First-principles data

With r²SCAN, we obtain for neutral antisite Mo on the Fe sublattice (site 2 of 4) in trigonal Mo$_3$RuFe$_8$ (P3m1, No. 156) (36-atom cell, from the pure elements) (remark: doubtful: it includes the strain energy of another functional's geometry) a formation energy of 1.25 eV.

Calculations on a neutral Al vacancy (next to 9 Al, 1 Ni and 1 Ru) in orthorhombic RuNiAl$_{12}$ (Amm2, No. 38) (28-atom cell, from the pure elements) with GGA-PBEsol (remark: doubtful: a label or description may not fit the structure that was computed) yield a formation energy of -0.05 eV.

With GGA-PBEsol, we obtain for a neutral Au vacancy in tetragonal SrAuZnGa$_2$ (I$\bar{4}$m2, No. 119) (25-atom cell, from the pure elements) a formation energy of 1.44 eV.

With MACE-MPA-0 (machine-learned potential), we obtain for neutral antisite Sn on the Si sublattice (next to 1 Ge and 3 Sn) in monoclinic Sn$_3$Ge$_5$Si$_4$ (Cm, No. 8) (36-atom cell, from the pure elements) a formation energy of 0.21 eV.

With PET-OMAD-S (machine-learned potential), we obtain for a neutral Pt vacancy (site 1 of 7) in Ru5Pt7 (Cm) (36-atom cell, Pt-rich) a formation energy of 1.70 eV.

With LDA, we obtain for neutral antisite vanadium on the Ga sublattice in tetragonal VCuGa$_2$ (P4/mmm, No. 123) (32-atom cell, from the pure elements) (remark: doubtful: it includes the strain energy of another functional's geometry) a formation energy of 0.64 eV.

Calculations on a neutral Ag self-interstitial in gamma-Ag$_9$In$_4$ (52-atom cell, Ag-rich) with HSE (remark: doubtful: it includes the strain energy of another functional's geometry) yield a formation energy of 1.54 eV.

Calculations on neutral antisite S on the Sn sublattice in trigonal TiSnS$_2$Se$_2$ (P$\bar{3}$m1, No. 164) (54-atom cell, from the pure elements) with rVV10 yield a formation energy of 1.42 eV.

Calculations on a neutral Zn vacancy in tetragonal CdZn$_2$SeTe$_2$ (I$\bar{4}$m2, No. 119) (30-atom cell, from the pure elements) with WC (remark: doubtful: it includes the strain energy of another functional's geometry) yield a formation energy of 2.34 eV.

Calculations on a neutral Zr interstitial in Ba3ZrTa2O9 (P4/mmm) (30-atom cell, from the pure elements) with MACE-MPA-0 (machine-learned potential) yield a formation energy of 6.79 eV.

With PET-OMat-S (machine-learned potential), we obtain for a neutral Zr vacancy in cubic Zr$_3$InB (Pm$\bar{3}$m, No. 221) (35-atom cell, from the pure elements) a formation energy of 3.37 eV.

Calculations on a neutral Mg self-interstitial in cubic Mg$_6$GaO$_8$ (Fm$\bar{3}$m, No. 225) (30-atom cell, from the pure elements) with MACE-MPA-0 (machine-learned potential) yield a formation energy of -6.45 eV.

With HSE, we obtain for the neutral Li interstitial in trigonal Ge$_2$Bi$_2$Te$_5$ (36-atom cell, from the pure elements) (remark: doubtful: it includes the strain energy of another functional's geometry) a formation energy of -1.01 eV.

With HSE, we obtain for a neutral Ge vacancy in hexagonal BaPd$_2$Ge (P6$_3$/mmc, No. 194) (32-atom cell, from the pure elements) (remark: doubtful: it includes the strain energy of another functional's geometry) a formation energy of 2.30 eV.

With SevenNet-l3i5 (machine-learned potential), we obtain for a neutral Cu interstitial in NaSrRhF6 (P312) (27-atom cell, from the pure elements) a formation energy of 2.00 eV.

With GGA-PBEsol, we obtain for a neutral Ta vacancy in TaRuGe (P-6m2) (36-atom cell, from the pure elements) a formation energy of 3.16 eV.

With r²SCAN, we obtain for a neutral Li interstitial in Sr3FeN3 (P63/m) (28-atom cell, from the pure elements) a formation energy of 1.38 eV.

Calculations on a neutral O vacancy in trigonal SrMnAsO$_6$ (P312, No. 149) (27-atom cell, from the pure elements) with OFR2 (remark: doubtful: it includes the strain energy of another functional's geometry) yield a formation energy of 0.50 eV.

Calculations on a neutral Pt vacancy (14-fold site) in tetragonal Sc$_5$IrPt$_4$ (P4/mmm, No. 123) (40-atom cell, from the pure elements) with PET-OMAD-S (machine-learned potential) yield a formation energy of 2.47 eV.

Calculations on a neutral Zr vacancy (site 1 of 2) in monoclinic ordered Hf$_{0.6}$Zr$_{0.4}$N (Cm, No. 8) (30-atom cell, from the pure elements) with r²SCAN yield a formation energy of 3.16 eV.

With HSE, we obtain for a neutral Y-on-Ru antisite (site 2 of 2) in Y5Ru2Au (Fmmm) (32-atom cell, from the pure elements) (remark: doubtful: it includes the strain energy of another functional's geometry) a formation energy of 2.93 eV.

Calculations on a neutral Cu vacancy (site 2 of 2) in AgCu6In (P-6m2) (24-atom cell, from the pure elements) with GGA-PBEsol yield a formation energy of 0.78 eV.

With HSE, we obtain for a neutral N self-interstitial in tetragonal Ti$_2$CrCN$_2$ (I4mm, No. 107) (30-atom cell, from the pure elements) (remark: not the ground state; doubtful: it includes the strain energy of another functional's geometry) a formation energy of 3.52 eV.

With r²SCAN, we obtain for neutral antisite Sc on the Sb sublattice in monoclinic Sc$_6$Sb$_2$As$_3$Te (C2/m, No. 12) (36-atom cell, from the pure elements) a formation energy of 4.24 eV.

Calculations on neutral antisite Sb on the S sublattice in cubic Pd$_3$Sb$_2$S$_2$ (I2$_1$3, No. 199) (28-atom cell, from the pure elements) with r²SCAN yield a formation energy of 0.82 eV.

With SevenNet-l3i5 (machine-learned potential), we obtain for a neutral La vacancy (12-fold site) in tetragonal La$_3$Si$_2$N$_3$O$_4$ (I$\bar{4}$m2, No. 119) (60-atom cell, from the pure elements) a formation energy of 5.71 eV.

With r²SCAN, we obtain for neutral antisite Sc on the Ir sublattice in rhombohedral Sc$_2$Fe$_3$Ir (R$\bar{3}$m, No. 166) (24-atom cell, from the pure elements) a formation energy of 3.40 eV.

Calculations on a neutral Co vacancy in tetragonal Ti$_2$Co$_2$Ni$_2$GaAl (P$\bar{4}$m2, No. 115) (32-atom cell, from the pure elements) with r²SCAN yield a formation energy of 0.90 eV.

With rev-vdW-DF2, we obtain for neutral antisite Ca on the Ba sublattice (site 2 of 2) in tetragonal ordered Ba$_{0.75}$Ca$_{0.25}$F$_2$ (I4/mmm, No. 139) (24-atom cell, from the pure elements) (remark: doubtful: it includes the strain energy of another functional's geometry) a formation energy of 0.07 eV.

With HSE, we obtain for the neutral H interstitial in hexagonal Sc$_5$Sn$_3$ (P6$_3$/mcm, No. 193) (32-atom cell, Sn-rich) (remark: doubtful: it includes the strain energy of another functional's geometry) a formation energy of -0.72 eV.

With r²SCAN, we obtain for a neutral Pt vacancy (site 4 of 4) in tetragonal Ca$_2$MgPt$_7$P$_3$ (I$\bar{4}$m2, No. 119) (26-atom cell, from the pure elements) a formation energy of 1.81 eV.

With r2SCAN+rVV10, we obtain for a neutral Cs vacancy in trigonal Cs$_2$ThCl$_6$ (P$\bar{3}$m1, No. 164) (27-atom cell, from the pure elements) (remark: doubtful: it includes the strain energy of another functional's geometry) a formation energy of 6.54 eV.